Simulation summary

[r2SCAN] Zn2Cu3Ni4 (C2/m, No. 12): energy width ΔE of the hyperbolic window = 0.00 eV, mean imaginary dielectric constant ε₂ due to interband transitions at wavelengths of 800 to 2500 nm = 38
[r2SCAN] NaBa2Al2H11 (I4/mmm): shortest Al–H bond length = 1.64 Å, shortest Ba–H bond length = 2.69 Å, shortest Na–H bond length = 2.81 Å
[r2SCAN] Sn3PtPd2Y3 (P-62m, No. 189): C11 = 180 GPa, C12 = 67.8 GPa, C13 = 81.7 GPa, C33 = 150 GPa, C44 = 60.6 GPa
[r2SCAN] L10 MnPd (P4/mmm): compression modulus = 143 GPa
[r2SCAN] SnGaCuNiLa (P4/nmm, No. 129): bare Drude plasma energy = 3.84 eV, lowest principal unscreened plasma frequency = 2.81 eV, lowest bulk plasmon energy = 13.43 eV, plasmonic FOM (−Re ε/Im ε) at 633 nm = 0.24, total solar absorptance of an opaque surface = 43 %, daylight transmittance of a 10 nm film = 36 %
[r2SCAN+U] CaFeV(P2O7)2 (P1): C11 = 141 GPa, C12 = 45.5 GPa, C13 = 32.0 GPa, C22 = 155 GPa, C23 = 46.0 GPa, C33 = 86.3 GPa
[r2SCAN] CuEuNdS3 (Pnma, No. 62): largest local spin moment inside an atomic sphere, neglecting the 4f moments of neodymium = 6.80 μB, energy change from the most favourable altermagnetic order to the most favourable competing order = -1.3 meV per magnetic atom
[r2SCAN] ZnInF5 (C2/c): F 2p orbital occupancy per atom = 5.7, band center ε_2p − E_VBM of occupied F states = -2.23 eV
[r2SCAN] Ga2Cu3Ni (C2/m, No. 12): shortest Ni–Ga bond length = 2.47 Å, shortest Cu–Ga bond length = 2.48 Å
[r2SCAN] ZnLi10P4S16 (P1, No. 1): average volume per atom = 20 Å^3/atom
[HSE06] LiScGeS3 (P21/m): calculated direct band gap = 1.92 eV, calculated band-gap energy (incl. SOC) = 1.83 eV
[r2SCAN] Al2Ga2Yb (I4/mmm, No. 139): shortest Ga–Ga distance = 2.43 Å, shortest Ga–Al bond length = 2.58 Å, shortest Yb–Ga bond length = 3.20 Å